DFT results

Within r2SCAN+rVV10, the reaction Si-N + CH3OH → Si-OCH3 + H-N of one molecule with one Si-N bond in Si$_{2}$N$_{2}$O in the amorphous state (at one 1.75 Å bond picked as typical, with the attacked Si bonded to 1 O and 3 N, and the leaving N to 3 Si at angles of 87° and 134° to the bond, before the molecule comes) (remark: a learned potential made the glass) is found to have a q$_{Bader}$(attacked Si) of 3.13 e and a Bader charge on the leaving N atom of -2.26 e.

The reaction Si-CH3 + H2S → Si-SH + CH4 of one molecule with one Si-CH3 bond in porous organosilica glass (SiCOH) with Me/Si = 2/3 (simulation cell: Si$_{27}$C$_{18}$O$_{45}$H$_{54}$) (for a single bond of 1.84 Å chosen as representative, the attacked Si having 3 O and 1 C nearest neighbours and the leaving C having 3 H and 1 Si at 110°, 111° and 111° to the bond, molecule adjacent prior to reaction) was studied in r2SCAN+rVV10 (remark: the glass is a bond-switching model), where its q$_{Bader}$(attacked Si) equals 3.15 e, its Bader charge on the leaving C atom equals -0.76 e, its q$_{Bader}$(S of the molecule) equals 0.01 e and its Bader charge of the transferred hydrogen equals -0.01 e.

Within r2SCAN+rVV10, the reaction Si-H + H2 → Si-H + H2 of one molecule with one Si-H bond in Si$_{46}$N$_{32}$C$_{26}$H$_{28}$ model of a-SiCN:H at 21 at% H (at one 1.49 Å bond picked as typical, with the attacked Si bonded to 1 H, 1 N and 2 C, and the leaving H to 1 Si, with the molecule beside it, before it reacts) (remark: the glass is a bond-switching model) is found to have a q$_{Bader}$(attacked Si) of 2.80 e, a Bader charge on the leaving H atom of -0.67 e, a net Bader charge on the reacting molecule's attacking H of 0.04 e and a Bader charge of the transferred hydrogen of -0.06 e.

Within r2SCAN+rVV10, the reaction Si-H + H2S → Si-SH + H2 of one molecule with one Si-H bond in amorphous hydrogenated silicon carbide (a-SiC:H) containing 42 at.% hydrogen (Si$_{40}$C$_{44}$H$_{60}$ model) (at one 1.49 Å bond picked as typical, with the attacked Si bonded to 2 H and 2 C, and the leaving H to 1 Si, in the product) (remark: the glass is a bond-switching model) is found to have a q$_{Bader}$(attacked Si) of 2.70 e and a q$_{Bader}$(S of the molecule) of -0.66 e.